Task: estimate the WC result for ScMo5 (C2/m).
Answer: electronic DOS in a window of about ±0.2 eV centered on the Fermi energy 0.685 states/eV per atom

Task: estimate the DFT-HSE06 result for C1 N2 Ta3 (Amm2, orthorhombic).
Answer: electronic DOS in a window of about ±0.2 eV centered on the Fermi energy 0.165 states/eV per atom

Q: What does DFT (LDA) give for Cd1 Ni1 Rh1 Sc1 (F-43m, cubic)?
A: The electronic DOS in a window of about ±0.2 eV centered on the Fermi energy is 0.574 states/eV per atom and the average electron speed at the Fermi level is 3.494 10⁵ m/s.

Q: What does WC give for Hf1 Nb1 Si6 Ta1 (P2, monoclinic)?
A: The electronic DOS in a window of about ±0.2 eV centered on the Fermi energy is 0.224 states/eV per atom.

Q: What does DFT-PBEsol give for Hf1 Pt2 Zr3 (P4mm, tetragonal)?
A: The electronic DOS in a window of about ±0.2 eV centered on the Fermi energy is 0.530 states/eV per atom.

Task: estimate the DFT-PBEsol result for L12 Cu3Al.
Answer: electronic DOS in a window of about ±0.2 eV centered on the Fermi energy 0.296 states/eV per atom, average electron speed at the Fermi level 10.61 10⁵ m/s, isotropic shear modulus μ (Hill approximation) 53.15 GPa, polycrystalline Young's modulus (Hill) 142.6 GPa, energy difference ΔE with respect to the Fm-3m phase -12.65 meV atom⁻¹ and VRH Poisson's ratio 0.342
When Cu3Al (bcc, Im-3m) is measured, the Young's modulus is 81.4 GPa (polycrystal, 873 K).

Task: estimate the HISS result for Al4 Pd5 Sc1 (P4/mmm, tetragonal).
Answer: electronic DOS in a window of about ±0.2 eV centered on the Fermi energy 0.313 states/eV per atom

Task: estimate the HISS result for Ge2 In1 Sr1 Zn1 (Imm2, orthorhombic).
Answer: electronic DOS in a window of about ±0.2 eV centered on the Fermi energy 0.224 states/eV per atom

Task: estimate the DFT (LDA) result for Al1 In1 Zn2 (P4/mmm, tetragonal) (on the lattice of InAlSn2).
Answer: electronic DOS in a window of about ±0.2 eV centered on the Fermi energy 0.447 states/eV per atom and average electron speed at the Fermi level 10.56 10⁵ m/s

Q: What does r2SCAN+rVV10 give for Au1 In4 Ni1 (P4/mmm, tetragonal)?
A: The electronic DOS in a window of about ±0.2 eV centered on the Fermi energy is 0.344 states/eV per atom.

Q: What does DFT-PBEsol give for Fe1 Mn1 Pt1 (Imm2, orthorhombic) (on the lattice of MnFeNi) (remark: doubtful)?
A: The electronic DOS in a window of about ±0.2 eV centered on the Fermi energy is 0.987 states/eV per atom, the average electron speed at the Fermi level is 3.439 10⁵ m/s, the spin polarisation near the Fermi level is -23.94 % and the maximum site-projected spin moment is 1.418 Bohr magnetons.

Q: What does LDA (VWN) give for Au2 In1 Ni1 (I-4m2, tetragonal) (on the lattice of Au2AgIn)?
A: The electronic DOS in a window of about ±0.2 eV centered on the Fermi energy is 0.510 states/eV per atom, the average electron speed at the Fermi level is 6.289 10⁵ m/s and the maximum site-projected spin moment is 0.000 Bohr magnetons.

Task: estimate the vdW-DF-C09 result for AgBrCl (P21/m) (-1% uniaxial strain along [010]).
Answer: electronic DOS in a window of about ±0.2 eV centered on the Fermi energy 0.783 states/eV per atom, strain-induced change in total energy 0.124 meV atom⁻¹ and stress along the uniaxial loading direction (positive for tension) -0.374 GPa

Task: estimate the DFT (LDA) result for 211 MAX phase V2AlC (-1% biaxial strain in the (10-10) plane).
Answer: electronic DOS in a window of about ±0.2 eV centered on the Fermi energy 0.554 states/eV per atom

Task: estimate the DFT (LDA) result for ScNiSi (P-62m).
Answer: electronic DOS in a window of about ±0.2 eV centered on the Fermi energy 0.382 states/eV per atom

Q: What does rSCAN give for C1 Mg1 Zr2 (R3m, rhombohedral)?
A: The electronic DOS in a window of about ±0.2 eV centered on the Fermi energy is 0.660 states/eV per atom and the average electron speed at the Fermi level is 3.114 10⁵ m/s.

Task: estimate the LDA (VWN)+SOC result for MgSr2Zn (Fm-3m) (on the lattice of MgLa2Zn).
Answer: electronic DOS in a window of about ±0.2 eV centered on the Fermi energy 0.603 states/eV per atom and average electron speed at the Fermi level 4.557 10⁵ m/s

Task: estimate the DFT-PBEsol result for Ag3 In1 Mg4 (P4/mmm, tetragonal).
Answer: electronic DOS in a window of about ±0.2 eV centered on the Fermi energy 0.267 states/eV per atom

Task: estimate the rVV10 result for S3 Sn1 Te1 Ti1 (P3m1, trigonal).
Answer: electronic DOS in a window of about ±0.2 eV centered on the Fermi energy 0.628 states/eV per atom

Q: What does rev-vdW-DF2 give for C3 Ti1 V1 W1 (P3m1, trigonal) (-1% biaxial strain in the (10-10) plane)?
A: The electronic DOS in a window of about ±0.2 eV centered on the Fermi energy is 0.467 states/eV per atom.

Task: estimate the DFT (LDA) result for Sc1 Te1 Y1 (P4/nmm, tetragonal) (remark: doubtful: the average over energy may be far from the value at the Fermi level itself, and can even change the other way).
Answer: electronic DOS in a window of about ±0.2 eV centered on the Fermi energy 0.885 states/eV per atom

Task: estimate the SCAN+rVV10 result for As3 Ga1 Ni4 (P-6m2, hexagonal).
Answer: electronic DOS in a window of about ±0.2 eV centered on the Fermi energy 0.528 states/eV per atom

Q: What does DFT-PBEsol give for Au1 Cu3 Pd2 (P4/mmm, tetragonal)?
A: The electronic DOS in a window of about ±0.2 eV centered on the Fermi energy is 0.279 states/eV per atom.

Task: estimate the r2SCAN+SOC result for Au1 Ba2 Cu2 (R-3m, rhombohedral) (on the lattice of Ba2RhCu2).
Answer: electronic DOS in a window of about ±0.2 eV centered on the Fermi energy 0.682 states/eV per atom

Q: What does BEEF-vdW give for C1 Nb1 Ru1 (P3m1, trigonal)?
A: The electronic DOS in a window of about ±0.2 eV centered on the Fermi energy is 0.791 states/eV per atom, the average electron speed at the Fermi level is 3.679 10⁵ m/s, the unscreened plasma energy averaged over polarisation directions is 4.942 eV, the basal-plane Drude plasma energy ħω_p is 4.492 eV, the bare c-axis plasma frequency ω_p,c is 5.737 eV and the mean ρ_0 × λ over crystal directions is 8.104 10⁻¹⁶ Ω m².

Q: What does DFT-HSE06 give for Ag1 Au1 Zn8 (P2/m, monoclinic) (on the lattice of Ni8AgAu)?
A: The electronic DOS in a window of about ±0.2 eV centered on the Fermi energy is 0.201 states/eV per atom.

Q: What does DFT-r2SCAN give for Ca2 Lu1 S3 (P-3m1, trigonal)?
A: The electronic DOS in a window of about ±0.2 eV centered on the Fermi energy is 0.208 states/eV per atom, the isotropic shear modulus μ (Hill approximation) is 52.08 GPa, the polycrystalline Young's modulus (Hill) is 126.9 GPa, the single-crystal elastic constant C11 is 141.2 GPa, the single-crystal elastic constant C12 is 35.45 GPa and the single-crystal elastic constant C13 is 47.94 GPa.

Task: estimate the PBEsol+SOC result for Nb3Pd (Pm-3n).
Answer: electronic DOS in a window of about ±0.2 eV centered on the Fermi energy 1.204 states/eV per atom

Q: What does AM05 give for Co1 Ir1 Si2 Sr2 (P-4m2, tetragonal)?
A: The electronic DOS in a window of about ±0.2 eV centered on the Fermi energy is 0.545 states/eV per atom.

Task: estimate the r2SCAN+rVV10 result for Al1 Ga1 Ni2 (P4/mmm, tetragonal).
Answer: electronic DOS in a window of about ±0.2 eV centered on the Fermi energy 0.388 states/eV per atom and average electron speed at the Fermi level 7.250 10⁵ m/s

Q: What does HISS give for Ir1 La1 Sc1 Sr2 (P4/mmm, tetragonal)?
A: The electronic DOS in a window of about ±0.2 eV centered on the Fermi energy is 0.741 states/eV per atom.

Task: estimate the DFT-r2SCAN result for Al2 Cu1 Ni1 Ru1 (I4mm, tetragonal).
Answer: electronic DOS in a window of about ±0.2 eV centered on the Fermi energy 0.419 states/eV per atom, unscreened plasma energy averaged over polarisation directions 5.132 eV, basal-plane Drude plasma energy ħω_p 5.255 eV, bare c-axis plasma frequency ω_p,c 4.875 eV, mean ρ_0 × λ over crystal directions 10.74 10⁻¹⁶ Ω m² and basal-plane ρλ 9.549 10⁻¹⁶ Ω m²